Q: What does DFT (r2SCAN) give for GdPtPb (P-62m, #189)?
A: The maximum on-site magnetic moment is 7.09 μB, the magnetization is 0.00 T, the magnitude of the spin polarisation P at the Fermi energy is 0.0 % and the E(lowest non-FM order) − E(FM) is -1 meV per magnetic atom.

Task: estimate the DFT (r2SCAN) result for NaAlS2 (P-3m1, #164).
Answer: calculated energy band gap 3.24 eV

Q: What does DFT (PBE) give for K2(NH3)H2 (Amm2, #38)?
A: The net magnetization is 0.00 μ_B/atom.

Task: estimate the an independent-particle absorption spectrum (r2SCAN+rVV10, shifted to G0W0's gap) result for TaI2Cl2 (Immm, #71) (gap: G0W0, wavelength: 450, thickness: 500).
Answer: calculated blueshift of the optical absorption onset from the electronic band gap 0.59 eV, index of refraction n for 450 nm light 2.74 and Δn at 450 nm 0.431